Computed values

pristine W(110) compared with an amorphous Si₃N₄ surface carrying 4.3 NH₂ and 4.3 NH groups per nm², initial uptake of dichlorobis(cyclopentadienyl)hafnium after the inhibitor bis(dimethylamino)dimethylsilane (100 Pa; a full layer wherever it stays), gas-phase precursor at a pressure of 10 Pa by transition-state theory on r2SCAN+rVV10 (no better than guessing on published processes) (remark: this method missed its lab check on sticking probabilities; first steps on ideal surfaces, not a film's selectivity; one patch of a glass that a learned potential made; the reference surface relaxed to a lower form; the slab has a lower form; this approach missed its lab check on selectivity; uptake on W(110) may be too high) => orders of magnitude by which uptake on W(110) is faster than on Si₃N₄ at 150 °C -8.1, orders of magnitude by which uptake on W(110) is faster than on Si₃N₄ at 250 °C -7.1, orders of magnitude by which uptake on W(110) is faster than on Si₃N₄ at 350 °C -6.1